Simulation summary

compound, symmetry, system, method, remark, result
glassy InGaZnO4, -, "In atom (with a share of the trapped electrons; neighbours O at 2.17, 2.21, 2.25 and 2.27 Å; nearest metal Ga at 2.74 Å; 1.7 Å from the defect) at an O vacancy (charge 0; the missing O was bonded to 1 In, 1 Ga and 2 Zn; nearest metals In at 1.7 Å, Ga at 1.7 Å, Zn at 2.4 Å, Zn at 2.8 Å and In at 3.6 Å)", r2SCAN, "such values missed their lab check, which had only other elements; a learned potential made the glass", quadrupole coupling C_Q of ¹¹⁵In 146 MHz; field-gradient asymmetry η 0.59
α-quartz SiO2, P3221, "pair made of a substitutional C impurity at the O site and Cu at an interstitial site, charge +1, spin 1, about C1 symmetry, nucleus: O with 2 Si at 1.65 to 1.66 Å and 1 Cu at 2.11 Å, 3.56 Å from the atom with the most spin", PBEsol on HSE06 geometries, the ground state is unsure, isotropic ¹⁷O hyperfine coupling a -5.73 MHz; axial ¹⁷O hyperfine coupling b (A∥ = a + 2b) -1.63 MHz; net spin on the atom (in its Voronoi cell) 0.023 electrons
reaction MoH2Cp2* → MoH2(cyclo[CCHCHCHCH])(Cp)* + H* on Si-terminated tetragonal MoSi2(112) precovered with 15.7 Si per nm², -, lateral cell area: 1.65 nm², harmonic transition-state theory on rev-vdW-DF2, "this method missed its lab check on clean surfaces' barriers; the surface itself rearranges; the layer rearranges into a lower form than its reference; an adsorbed state may be short-lived; the barrier may be far too high, as the path may not begin at the reactant's lowest pose; the search may have missed a lower arrangement of the layer; the layer is metastable; may be too fast, as any rise to the separated fragments isn't counted", log10 of the forward rate constant in s⁻¹ (200 °C) -8.6; log10 of the forward rate constant in s⁻¹ (300 °C) -4.8; log10 of the forward rate constant in s⁻¹ (400 °C) -2.0
clean Si(111)-2×2 with adatoms, -, "band of the antisymmetric B-H stretch of BH2 bonded to Si (one mode per cell) at the reacting site after the step BH3(g) → BH2* + H* (at an adatom and the nearest rest atom (bare Si and bare Si)), A_cell = 1.5 nm²", PBEsol, the product may have lower forms, harmonic wavenumber 2577 cm-1